## BaPtAl₂ in Cmcm
r2SCAN results
E_f: -0.9 eV/atom

## Rb₂BaOsO₆ in R3̄
r2SCAN results
E_f: -1.8 eV/atom

## SrGaGe₃ in P2₁/m
r2SCAN results
E_f: -0.3 eV/atom

## Ni2In-type MnCoSi in P63/mmc
r2SCAN results
E_f: -0.4 eV/atom

## Fr₂NaScBr₆ in Fm3̄m
r2SCAN+rVV10 results
E_f: -2.0 eV/atom

## Li₄AlNbO₆ in C2
r2SCAN results
E_f: -2.7 eV/atom

## C₉H₂₄Cl₂N₂O in P1̄
r2SCAN+rVV10 results
E_f: -0.3 eV/atom

## AgSe₂Br₆ in P1̄
r2SCAN+rVV10 results
E_f: -0.2 eV/atom

## hexagonal RbMnCl₃
r2SCAN+U+rVV10 results
E_f: -1.9 eV/atom
experiment: formation enthalpy = -224.7 kcal/mol, or -1.949 eV/atom (hexagonal, hexagonal BaTiO3 type, 298 K, solution calorimetry)

## Sr₂V₃O₉ in P2₁/c
r2SCAN+U results
E_f: -2.8 eV/atom

## Y4CuSn8 in Pmm2
r2SCAN results
E_f: -0.6 eV/atom

## Y₆ZrS₈ in Fm3̄m
r2SCAN results
E_f: -2.2 eV/atom

## PbCuF₅ in C2/c
r2SCAN results
E_f: -2.1 eV/atom

## Mg₂Co₅CuB₂ in Pbam
r2SCAN results
E_f: 0.0 eV/atom

## Cs₃Na₂I₃Cl₂ in I4/mmm
r2SCAN+rVV10 results
E_f: -1.9 eV/atom

## Pd₃GeBi₂ in Cmc2₁
r2SCAN results
E_f: -0.3 eV/atom

## Cs2GaVCl6 in Fm-3m
r2SCAN+U+rVV10 results
E_f: -1.7 eV/atom

## Sc₂Cu₂Bi in P4/mbm
r2SCAN results
E_f: -0.4 eV/atom

## CdTcO₄Cl in C2/m
r2SCAN results
E_f: -1.5 eV/atom

## La₄Pt₃Sn in Pmm2
r2SCAN results
E_f: -1.1 eV/atom

## Sr₆ZnIn₃ in P2₁/m
r2SCAN results
E_f: -0.4 eV/atom

## Y₄MgAl₁₂ in Im3̄m
r2SCAN results
E_f: -0.4 eV/atom

## WRu₂Be in Fm3̄m
r2SCAN results
E_f: -0.2 eV/atom

## La₃Mg₄Pt₄ in Immm
r2SCAN results
E_f: -1.0 eV/atom

## Tl2HoYSe4 in P2/m
r2SCAN+rVV10 results
E_f: -1.6 eV/atom

## C₁₀H₆N₂O₆Re₂ in P2₁/m
r2SCAN+rVV10 results
E_f: -0.4 eV/atom

## MgCuAl in Imma
r2SCAN results
E_f: -0.2 eV/atom

## LiBaCeS3 in Cmcm
r2SCAN+rVV10 results
E_f: -2.2 eV/atom

## Zr₃NiIr₂Zn₂Ga in Amm2
r2SCAN results
E_f: -0.7 eV/atom

## NaPdTeO6 in P-31c
r2SCAN results
E_f: -0.9 eV/atom

## Tl₃Mg₂CdF₉ in P3̄m1
r2SCAN results
E_f: -2.8 eV/atom

## K₃SnGe₂Br₉ in P3̄m1
r2SCAN+rVV10 results
E_f: -1.1 eV/atom